Computed values

Calculations on ZnSc2GeN4 [I-4] with PET-MAD-S 1.6 (machine-learned potential) yield an energy of formation of -1.10 eV/atom.
With PBEsol, we obtain for YCuOTe [P4/nmm] (P = 5 GPa) a calculated smallest direct gap of 1.956 eV.
With r2SCAN, we obtain for ScCuSSe [C2/m] an energy of formation of -1.41 eV/atom.
Calculations on SrCu2Te2 [I4/mmm] (+2.4% [100] uniaxial strain, lateral dimensions fixed) with PBEsol yield a calculated band gap of 0.25 eV.